Crystal & Space group & Case & Method & Remark & Result \\
\hline
β-silicon nitride & - & Mn$_{Si}$ center, most stable geometry for each charge state & r2SCAN & not checked against measurements & relaxation volume (charge -2, Fermi level at the valence band top) 11.6 Å³; relaxation volume (charge -2, Fermi level at the conduction band bottom) 7.0 Å³ \\
NH3 adsorbed on GaN(0001), with three F for every four top Ga atoms & - & coverage 0.95 per nm², intact & rev-vdW-DF2//r2SCAN+rVV10 & not checked against measurements; the slab has an unscreened polarization field; a bond of the surface opens & adsorption energy (negative if bound) -2.34 eV \\
4-layer WSe$_{2}$ with AbA CaC AbA BaB stacking & - & site order: bottom to top, uppercase = anion & LDA & not checked against measurements & spacing between the facing atomic planes of layers 1 and 2 (from the bottom) 3.083 Å; spacing between the facing atomic planes of layers 2 and 3 (from the bottom) 3.090 Å; spacing between the facing atomic planes of layers 3 and 4 (from the bottom) 3.064 Å \\
amorphous In-Ga-Zn oxide (In:Ga:Zn = 1:1:4) & - & O atom (neighbours Ga at 1.83 Å (which has 4 O), Zn at 1.95 Å (4 O), Zn at 2.11 Å (5 O); 2.41 Å from the defect) with the most spin in its sphere at interstitial H (charge 0; as H on metal; nearest metals Zn at 1.7 Å, Zn at 1.8 Å, Ga at 3.1 Å, Ga at 3.2 Å and Zn at 3.7 Å) & HSE06 on r2SCAN geometries & a learned potential made the glass; the structure isn't a minimum in HSE06; this form is never the stable one in HSE06 & net s spin on the atom (in its PAW sphere) 0.006 electrons; net p spin on the atom (in its PAW sphere) 0.211 electrons \\
dimerized Si(100) (2×1) with a monolayer of F, one on each dimer atom & - & Cl atom (bonded to Si of the surface) of reacted AlCl3 (split into AlCl2F (with F from the slab, on F) and Cl (on Si)), surface coverage 0.85 nm⁻² & r2SCAN on r2SCAN+rVV10 geometries & other products may be lower & Bader charge of Cl (ground state) -0.74 e; Bader charge of Cl (with the core hole, counting its charge) -0.03 e; adsorbate's gain of Bader electrons with the core hole (which overstates the charge transfer) 0.26 \\
a 3-atom Cu cluster on bare monoclinic HfO2(-111) & - & unreacted with the surface & r2SCAN+rVV10 & this method missed its lab check; the heaped form may be barely stable, or a saddle & energy of the heaped or upright form less the flat-lying form 0.45 eV \\
low-density amorphous InGaZnO$_{4}$ (5.24 g/cm³) & - & Ga atom (bonded to 4 O; 3.30 Å from the defect) at interstitial H (charge +1; as a hydroxyl; nearest metals Zn at 2.5 Å, Zn at 2.5 Å, In at 2.8 Å, In at 2.8 Å and Ga at 2.9 Å) & r2SCAN & such values missed their lab check; a learned potential made the glass; includes a lasting rearrangement of the glass & quadrupole coupling C_Q of ⁷¹Ga 17.2 MHz; field-gradient asymmetry η 0.21 \\
amorphous In-Ga-Zn oxide (In:Ga:Zn = 4:1:1) & - & In atom (neighbours O at 2.06, 2.09, 2.11, 2.13 and 2.21 Å; nearest metal Ga at 3.13 Å; 2.48 Å from the defect) at an O vacancy (charge +2; the missing O was bonded to 3 In and 1 Ga; nearest metals Ga at 2.1 Å, In at 2.5 Å, In at 2.5 Å, In at 2.6 Å and Zn at 2.8 Å) & HSE06 ΔSCF on r2SCAN geometries & not checked against measurements; a learned potential made the glass; without the cell's charged background, about 0.2 eV higher per unit of positive charge & core-level In 3d binding-energy shift (relative to its element's mean in the defect-free film) 0.31 eV \\
amorphous In-Ga-Zn oxide (In:Ga:Zn = 2:1:1) & - & O atom (bonded to 3 In and 1 Zn; 3.00 Å from the defect) at interstitial H (charge +1; as a hydroxyl; nearest metals Ga at 2.5 Å, In at 2.6 Å, In at 2.6 Å, Zn at 2.8 Å and In at 2.9 Å) & r2SCAN & such values missed their lab check; a learned potential made the glass & quadrupole coupling C_Q of ¹⁷O -2.41 MHz; field-gradient asymmetry η 0.34 \\
gold & #225 & Si substituting for Au at an intrinsic stacking fault (ISF) on (111) & RPBE on rescaled r2SCAN geometries (VASP) & not checked against measurements; a lower structure may be missing & segregation energy (on the site nearest the fault plane, negative if bound) -0.034 eV \\
Sc,Ta-codoped polar orthorhombic HfO$_{2}$ (Pca2₁) with 12.5% Sc and 12.5% Ta on the cation sites & - & zero stress, single Hf$_{24}$Sc$_{4}$Ta$_{4}$O$_{64}$ SQS, single domain, axis 1 ∥ long axis, axis 3 ∥ P (fluorite reference) & r2SCAN & not checked against measurements & piezoelectric constant d33 -1.5 pm/V; piezoelectric constant d31 -5.2 pm/V; piezoelectric constant d32 -1.8 pm/V; piezoelectric constant d15 -4.5 pm/V; piezoelectric constant d24 6.7 pm/V; piezoelectric constant d33,f of a clamped film (along c) -3.30 pm/V \\
I substituting for one Al atom at a depth of 5.3 Å in Al-terminated Al$_{3}$Ta(110) & - & - & rev-vdW-DF2 & this method missed its lab check on pure metals & substitution energy (I taken from gaseous HI minus ½ H2, Al returned to solid Al) 3.83 eV \\
Nb at the Σ3 (112)[1-10] symmetric tilt grain boundary of bcc Mo & - & Γ = 1/0.73 atoms/nm² & RPBE & only its sign in r2SCAN was checked against measurements & Rice-Wang change in the work of separation per solute atom (negative if embrittling) (solute at its most stable site on either fracture surface) -0.11 eV \\
Nb$_{3}$AsTe$_{3}$ & #176 & structure optimized with r2SCAN & LAK & - & ballistic conductance per area (across the (0001) plane) 0.206 ×10¹⁵ S/m²; ballistic conductance per area (across the (10-10) plane) 0.101 ×10¹⁵ S/m²; ballistic conductance per area (across the (11-20) plane) 0.101 ×10¹⁵ S/m²; ballistic conductance per area (across the (10-11) plane) 0.196 ×10¹⁵ S/m² \\
Co at the (11-21)[1-100] symmetric tilt grain boundary in hcp Ru & - & one solute atom per 0.84 nm² & r2SCAN & this method missed its lab check & segregation energy from a substitutional site in bulk Ru (negative if bound) (most stable site) -0.39 eV \\
wurtzite ZnO with Li on 4.17% of the cation sites and Sc on 4.17% of the cation sites & - & stress-free, one quasi-random Zn44Li2Sc2O48 cell & PBEsol & not checked against measurements & lattice constant a 3.237 Å; lattice constant c 5.200 Å \\
monoclinic (P21/c) Hf0.5Zr0.5O2 with Er on 6.25% of the cation sites and compensating vacancies on 1.56% of the O sites & - & clamped to the polar phase's (001) plane at -2% biaxial strain, in its own lowest orientation, one quasi-random Hf15Zr15Er2O63 cell & r2SCAN+rVV10 & - & mean Bader charge of Er 2.20 e; mean Bader charge of Hf 2.71 e; mean Bader charge of Zr 2.67 e; mean Bader charge of O -1.35 e \\
Ir & Fm-3m & free-standing 1.78 nm thick (111) film, 8 atomic layers, with 7.8 F atoms/nm² adsorbed in an ordered layer on the top face & PBEsol on rescaled r2SCAN geometries & - & density of states at the Fermi level (per atom of the conductor) 0.881 states/(eV atom) \\
rock-salt tantalum monocarbide & - & boron diffusing interstitially, path: the lowest for long-range travel & r2SCAN & a rival form or path lies close; not checked against measurements & migration volume (positive if pressure raises the barrier) 2.8 Å³; slope of the migration barrier with tensile biaxial strain in the (001) plane (minimum over orientations) -231 meV/%; slope of the migration barrier with tensile biaxial strain in the (001) plane (maximum over orientations) -27 meV/%; slope of the migration barrier with tensile strain under uniaxial stress along [100] (minimum over orientations) -98 meV/%; slope of the migration barrier with tensile strain under uniaxial stress along [100] (maximum over orientations) 75 meV/% \\
NH$_{3}$-promoted aqueous Ge-Ge hydrolysis in germanium modeled as the GeH$_{2}$(GeH$_{3}$)-GeH$_{3}$ cluster & - & microsolvated by 3 additional H2O, c(etchant) = 1 mol/L, direct path without an adduct & PBE0-D3(BJ)/SMD//B3LYP-D4 & this method missed its lab check; ωB97M-V's barriers for Ge and SiGe are far above those from measured etch rates & Gibbs energy barrier at 25 °C (largest rise from the reactants or any minimum reached first) 133.0 kJ/mol; log10 of the Eyring rate per bond in s⁻¹ (25 °C, 1 mol/L of etchant) -10.5 \\
[Ru(C$_{2}$H$_{3}$N$_{3}$)(H$_{2}$O)$_{5}$]3+ in water & - & octahedral, doublet, ligand bound by 1 ring N, protonated at ring N; ligand, in any protonation state: 1,2,3-triazole & ωB97M-V/SMD//B3LYP-D4 with no outer waters & - & HOMO energy -10.687 eV; LUMO energy (may be a diffuse state) -2.020 eV; continuum solvation energy -1803.8 kJ/mol; dipole moment (about the center of mass) 7.48 D \\
amorphous oxide with a metal composition of In:Ga:Zn = 1:2:1 & - & O atom (bonded to 3 In and 1 Ga; 3.40 Å from the defect) at interstitial H (charge -1; as a hydroxyl; nearest metals Ga at 2.5 Å, Ga at 2.6 Å, Ga at 2.9 Å, Ga at 3.0 Å and Zn at 3.2 Å) & LAK on r2SCAN geometries & such values missed their lab check; a learned potential made the glass; metals trap two of the electrons, and in HSE06 such forms are almost never as stable as charge +1 & quadrupole coupling C_Q of ¹⁷O -2.48 MHz \\
copper & #225 & pair of substitutional fluorine (replacing copper) and interstitial nitrogen atoms, 108-site cell, 3.21 Å separation, no common host neighbours, N with 6 Cu neighbours & r2SCAN & - & shortest N-Cu distance 1.89 Å \\
non-crystalline SiBCN with 8 atom % H (represented by Si$_{28}$B$_{24}$N$_{54}$C$_{8}$H$_{10}$) & - & reaction Si-N + NH3 → Si-NH2 + H-N of one molecule with one Si-N bond, lowest value found among bonds of this type & rev-vdW-DF2 on r2SCAN+rVV10 geometries & the same calculation in r2SCAN+rVV10 missed its lab check on reaction energies; the glass is a bond-switching model; this glass's gap and easiest reactions may be those of defects & reaction energy (from the free gas and the empty glass, negative if favourable) -1.41 eV \\